formula, space group, case, theory, remark, top zone-centre optical mode [cm⁻¹]
Li3Ti3Ir3SnSi2, "Imm2, #44", +0.75% biaxial strain in the (100) plane, r2SCAN meta-GGA, without LO-TO splitting, 478
Al4PAs2Sb, "Pmm2, #25", -, PET-MAD-S 1.6 (machine-learned potential), without LO-TO splitting, 408